At the DFT-PBEsol level, an Ir-for-Fe substitution (IrFe) in LiLa₂FeO₆ [R3̄] (1 in 4) (remark: not the ground state) shows a total spin magnetic moment of the cell of 11 Bohr magnetons and a maximum spin magnetic moment on a single atom of 2.126 Bohr magnetons. At the hybrid DFT (HSE06) level, neutral B at an interstitial site (Bᵢ) in YCu₁₁Zn [P1̄] (26-atom cell) shows a mean density of states in a window of roughly ±0.4 eV centred on EF of 0.313 states/eV per atom. At the DFT (LDA) level, the (11-20) surface of CdS [R3m] (10.3 Å film) shows an ionization potential of 6.2 eV. As measured, CdS (phase not stated) has an ionisation energy of 7.26 eV (photothreshold). According to DFT (r2SCAN), a URu₂Si₂(100) slab [I4/mmm] (8.2 Å film) (remark: not the ground state) has a mean density of states in a window of roughly ±0.2 eV centred on EF of 0.702 states/eV per atom, a degree of spin polarisation around EF of 23.24 % and a maximum spin magnetic moment on a single atom of 2.515 Bohr magnetons. According to hybrid DFT (HSE06), an Ag-for-Ni substitution (AgNi) (site 2 of 2) in MgNi₄O₈ [R3̄m] (1 in 8) (remark: doubtful: the moment doesn't fit the electron count, so bands are partly filled on this k-mesh) has a computed largest eigenvalue gap in the neighborhood of the Fermi level of 0.551 eV, a computed ε(lowest unoccupied) − ε(highest occupied) of 0.000 eV, a total spin magnetic moment of the cell of 3.5 Bohr magnetons and a maximum spin magnetic moment on a single atom of 1.717 Bohr magnetons. At the DFT-PBEsol level, a Sr-for-Ba substitution (SrBa) (next to 2 Pt and 1 S) in Ba₈Pt₃S [R3̄m] (12.5% Sr) shows a mean density of states in a window of roughly ±0.4 eV centred on EF of 0.706 states/eV per atom. At the r2SCAN+SOC level, LaIr₂In₂ [I4/mmm] shows a mean density of states in a window of roughly ±0.2 eV centred on EF of 0.646 states/eV per atom. At the DFT-PBEsol level, the (101) surface of Ni2AuSn [I4/mmm] (4.4 Å film) shows a computed energy band gap of 0.0 eV.